Calculated properties

1. Rh3Ru11 in P3m1, Au on the Ru site (Au_{Ru}) (site 5 of 11), Au doping level: 3.03%: TPSS density of states within about 0.4 eV of the Fermi energy 0.967 states/eV per atom
2. Ca5Se6Sr in C2/m, (010) surface, t_film = 12.6 Å: PBEsol calculated E_gap 1.66 eV
3. GeNi2O4 in Fd-3m, Pb on the Ge site (Pb_{Ge}), substituted fraction x = 1/4: vdW-DF2 substitutional energy 2.07 eV
4. HfCo4Ga3 in P4/mmm: LDA density of states within about 0.4 eV of the Fermi energy 0.666 states/eV per atom
5. BeMgO4Zn2 in I-42m: AM05 calculated largest eigenvalue gap in the neighborhood of the Fermi level 2.236 eV, calculated ε(lowest unoccupied) − ε(highest occupied) 2.236 eV
6. CCrMo in P3m1: r2SCAN ΔH_f 0.04 eV atom⁻¹
7. Bi4RhZn in P4/mmm: optB88-vdW (remark: doubtful) density of states within about 0.4 eV of the Fermi energy 0.432 states/eV per atom
8. CSnV2 MAX phase: r²SCAN+D3(BJ)-ATM+SOC (remark: doubtful: it includes the strain energy of another functional's geometry) ΔH_f -0.43 eV atom⁻¹